First-principles data

We ran r2SCAN meta-GGA on magnesium nickel nitride (Mg2NiN2) in C2/m, no. 12 (remark: without LO-TO splitting) and found that its highest Γ-point phonon frequency is 734 cm-1. When barium tungsten oxide (BaW2O6) in C2/m, no. 12 is calculated with DFT (PBEsol) (remark: without LO-TO splitting), the highest Γ-point phonon frequency is 754 cm-1. When the Ru-Cu compound RuCu2 in P-3m1, no. 164 is calculated with HISS (remark: without LO-TO splitting), the highest Γ-point phonon frequency is 224 cm-1. We ran PET-OMAD-S (machine-learned potential) on barium calcium aluminum arsenide (Ba2CaAl2As4) in C2/m, no. 12 (remark: without LO-TO splitting) and found that its highest Γ-point phonon frequency is 362 cm-1.